Calculated properties

Compound; Space group; Theory; Remark; E_f [eV atom⁻¹]
rhombohedral ZnB2GeO6; R-3, No. 148; DFT-PBEsol; -; -2.05
tetragonal Ti5CuNi2; P4/mmm, No. 123; DFT-r2SCAN; -; -0.12
hexagonal MnNiSn; P6_3/mmc, No. 194; MACE-MPA-0 (machine-learned potential); -; -0.11
hexagonal Ti2SnO; P6_3/mmc, No. 194; DFT-r2SCAN; -; -1.42
monoclinic Au2AgCu2In2; C2/m, No. 12; PET-OMAD-S (machine-learned potential); -; -0.06
rhombohedral Pb3Si4C2Ge5; R3m, No. 160; DFT (LDA); -; 0.57
NiIrPt4Al8; P2/m; DFT (LDA); doubtful: it includes the strain energy of another functional's geometry; -0.97
rhombohedral BeCu4S5; R3m, No. 160; PET-OMat-S (machine-learned potential); -; -0.34